DFT results

1. Al(acac)Cl2 adsorbed on Al/Cu-terminated θ-CuAl2(101), acac: acetylacetonate: rev-vdW-DF2 (remark: some starts fell apart, so it may be short-lived) smallest bond length between C of the adsorbate and Cu of the surface 2.07 angstrom, smallest bond length between O of the adsorbate and Al of the surface 1.86 angstrom, maximum C–C bond distance in the adsorbate 1.52 angstrom, largest Al-O bond length inside the adsorbate 1.85 angstrom, largest C-O bond length inside the adsorbate 1.51 angstrom, largest Al-Cl bond length inside the adsorbate 2.13 angstrom